Computed values

aqueous-phase [RuO(HO2)(O2)(OH)(H2O)] (trigonal bipyramidal, triplet, ligand bound by 2 O, protonated at O; ligand, in any protonation state: peroxide) was studied in ωB97M-V/SMD//B3LYP-D4 with no outer waters (remark: a ligand is largely a radical, so the oxidation state is only formal), where its lowest Wiberg bond order from Ru to the ligand's O equals 0.49, its highest Wiberg bond order from Ru to the ligand's O equals 0.74, its WBI(Ru–O_oxo) equals 1.64, its Ru–OH Wiberg bond index equals 0.74 and its Ru–O(H2O) WBI equals 0.25. aqueous-phase [Ru(HO2)3(H2O)3] (octahedral, doublet, ligand bound by 3 O, protonated at O ×3; ligand, in any protonation state: peroxide) was studied in ωB97M-V/SMD//B3LYP-D4 with no outer waters, where its lowest Wiberg bond order from Ru to the ligand's O equals 0.55, its highest Wiberg bond order from Ru to the ligand's O equals 0.67, its Ru–O_w Wiberg bond index (min) equals 0.23 and its WBI_max(Ru–OH₂) equals 0.31.